Calculated properties

With DFT (PBEsol), we obtain for the Σ9 (221)[1-10] symmetric tilt grain boundary in bcc Mo (remark: the same calculation in r2SCAN missed its lab check) a grain boundary energy of 2.194 J/m².